Computed values

crystal & space group & method & formation energy [eV atom⁻¹] \\
\hline
BRe2W & Cmcm, #63 & DFT (PBE) & -0.2 \\